Calculated properties

When a free pair of neutral carbon and vanadium atoms (ΔE = E_pair − ΣE_atom, lowest electronic state identified) is calculated with scalar-relativistic LDA (remark: not checked against measurements), the interaction energy at a separation of 0.8 Å is 52.84 eV, the interaction energy at a separation of 0.9 Å is 27.41 eV, the interaction energy at a separation of 1 Å is 12.59 eV, the interaction energy at a separation of 1.1 Å is 4.191 eV, the interaction energy at a separation of 1.2 Å is -0.675 eV and the interaction energy at a separation of 1.3 Å is -3.567 eV.

When a surface Rh atom (bonded to 9 Rh, and to Ru of the adsorbate; level with the adsorbate-free surface's top heavy atom; one of 3 alike) beside the adsorbed product of the step RuCp2 → Ru(C5H5)* + C5H5* on adsorbate-free Rh (111) facet (adsorbate coverage of 1.01 per nm²) is calculated with r2SCAN ΔSCF on r2SCAN+rVV10 geometries (remark: its lab check passed, but had no case like this; the product may have lower forms), the rhodium 3d5/2 electron binding energy below the Fermi level after calibration against a single experimental peak is 307.06 eV, the EB(Rh 3d5/2) − EB(substrate Rh 3d5/2) is -0.16 eV, the initial-state component of the Rh 3d5/2 binding energy shift with respect to the substrate line is -0.20 eV and the screening component of the substrate-referenced rhodium 3d5/2 binding-energy shift is 0.04 eV.

We ran LAK on ScRu2 (space group P63/mmc) (remark: not checked against measurements) and found that its ballistic-limit conductance per cross-sectional area, current crossing the (0001) plane is 0.917 ×10¹⁵ S/m², its ballistic-limit conductance per cross-sectional area, current crossing the (10-10) plane is 0.570 ×10¹⁵ S/m², its ballistic-limit conductance per cross-sectional area, current crossing the (11-20) plane is 0.590 ×10¹⁵ S/m², its ballistic-limit conductance per cross-sectional area, current crossing the (10-11) plane is 0.695 ×10¹⁵ S/m² and its direction-averaged specific Sharvin conductance is 0.729 ×10¹⁵ S/m².

When Mo(CO)6 on the 2×1 reconstructed Ge(100) surface terminated by one H per dimer atom (undissociated, 0.78 molecules/nm²) is calculated with r2SCAN+rVV10, the total Bader charge summed over the adsorbate atoms, net of nuclear charge is -0.06 e and the ΔE_vac on adsorption is 0.00 eV.

When a single Cr atom on free-standing 1H-MoS2 monolayer with a double O_S substitution at one S column is calculated with rev-vdW-DF2 on r2SCAN+rVV10 geometries (remark: not checked against measurements; the path crosses beside the opening; assumes that the spin changes freely), the permeation barrier across the sheet, referenced to the landing site is 2.11 eV.

We ran HSE06 on r2SCAN+rVV10 geometries on antipolar orthorhombic (Pbca) ZrO2 with La on 6.25% of the cation sites, Ti on 3.12% of the cation sites and compensating vacancies on 1.56% of the O sites (stress-free, one quasi-random Zr29La2TiO63 cell) (remark: not checked against measurements) and found that its total energy difference with respect to the polar Pca2_1 polymorph is -2.5 meV per formula unit.

When the reaction Ru(acac)2(CO)2(g) + 5 H2(g) → Ru(s) + 6 CO(g) + 6 CH4(g) (acac: acetylacetonate) is calculated with ωB97M-V with measured sublimation enthalpies (remark: this method missed its lab check), the reaction enthalpy ΔH at T = 298 K is -0.53 eV.

When the gas-phase reaction SiH2Br2 → SiHBr2 + H is calculated with a collision-limit estimate on r2SCAN-D4//PBE0-D3(BJ) with Lindemann falloff (remark: not checked against measurements), the log k upper limit (base 10, k in s⁻¹) at 300 °C and 100 Pa N2 is -17.5.

We ran transition-state theory on PBE0-D3(BJ) on the gas-phase reaction BiMe3 + NH3 → BiMe2(NH2) + CH4 (remark: not checked against measurements; the barrier from the reactants' complex may be much higher) and found that its log10 of the rate per molecule in s⁻¹ at a co-reactant partial pressure of 100 Pa and 200 °C is -15.3, its log10 of the rate per molecule in s⁻¹ at a co-reactant partial pressure of 100 Pa and 300 °C is -12.0 and its log10 of the rate per molecule in s⁻¹ at a co-reactant partial pressure of 100 Pa and 400 °C is -9.7.

We ran transition-state theory on PBE0-D3(BJ) on the gas-phase reaction SnH3(NEtMe) → SnH3(NHMe) + C2H4 (remark: not checked against measurements) and found that its log10[k∞(200 °C)/s⁻¹] is -14.6, its log10[k∞(300 °C)/s⁻¹] is -9.8 and its log10[k∞(400 °C)/s⁻¹] is -6.3.

When one impact of a neutral 8 eV He atom on bare W(100) (incident along the normal, on a line that passes 1.08 Å from W at the top and 1.44 Å from W 1.5 Å below the top, slab at 0 K, depths below the host's highest atom, negative above it) is calculated with r2SCAN molecular dynamics (remark: one trajectory, not a mean), the kinetic energy carried by the projectile 0.7 fs into the trajectory is 7.97 eV, the kinetic energy carried by the projectile 4 fs into the trajectory is 7.90 eV, the kinetic energy carried by the projectile 7.3 fs into the trajectory is 7.70 eV, the kinetic energy carried by the projectile 10.7 fs into the trajectory is 6.87 eV, the kinetic energy carried by the projectile 14.7 fs into the trajectory is 3.47 eV and the kinetic energy carried by the projectile 19.2 fs into the trajectory is 4.99 eV.

When the reaction MoCl5 → MoCl4* + Cl* at a full inhibitor layer of 1-hexyne (bound by BuCCH → C6H9* + ½ H2; 5.6 per nm²) on bare TiN(100) surface (1.78 nm² supercell) is calculated with r2SCAN+rVV10 (remark: not checked against measurements; the inhibitors move aside, over an unknown barrier; the top may be a constrained point on the way into the layer), the ETS relative to the separated reactants is -0.43 eV and the ΔE‡ shift of the TS level by the inhibitor (inhibited − uninhibited, best site on each) is 5.20 eV.

When a free pair of neutral beryllium and xenon atoms (ΔE = E_pair − ΣE_atom, lowest electronic state identified) is calculated with scalar-relativistic MP2 (remark: not checked against measurements), the interaction energy at a separation of 2.8 Å is 0.406 eV, the interaction energy at a separation of 3 Å is 0.239 eV, the interaction energy at a separation of 3.25 Å is 0.111 eV, the interaction energy at a separation of 3.5 Å is 0.041 eV and the interaction energy at a separation of 3.75 Å is 0.006 eV.

When La-doped zinc-blende Al0.67Sc0.33N (16.7% of cations replaced) (relaxed lattice parameters and positions (zero stress), one Al24Sc16La8N48 SQS, no configurational averaging) is calculated with r2SCAN+rVV10 (remark: not checked against measurements), the energy difference from the wurtzite phase, E − E_wurtzite is 121.3 meV per formula unit.

When hydrogen in an interstitial position next to hydrogen in an interstitial position in 4H-SiC (4H polytype, charge -1, spin 1/2, about C1 symmetry, nucleus: Si with 4 C at 1.89 to 1.90 Å and 1 H at 1.90 Å, 1.9 Å from the atom with the most spin) is calculated with PBEsol on HSE06 geometries (remark: this charge is never the stable one; the isotropic part lacks core polarization), the ²⁹Si a_iso is -51.1 MHz and the axial component b of the ²⁹Si hyperfine tensor (A∥ = a + 2b) is 0.42 MHz.

We ran r2SCAN+rVV10 on a freestanding (110)-oriented monoclinic ZrO2 (P21/c) thin film with a thickness of 8 cation layers (1 O adsorbed as peroxide per 39 Å² cell on each surface) (remark: not checked against measurements) and found that its specific surface energy (mean of both faces, relative to the crystal and free O2 at 0 K) is 1.75 J m-2, its total energy referenced to the bulk monoclinic (P21/c) crystal and isolated O2 molecules at T = 0 K is 525.2 meV per cation, its surface peroxide formation energy E_f per extra O atom (bare slab reference, O2 reservoir, negative if favorable) is 0.085 eV, its absolute value of the vacuum-level discontinuity across the film is 0.00 eV and its ionisation energy minus that of the adsorbate-free film (taken from the bulk valence band edge, mean of both sides) is 0.49 eV.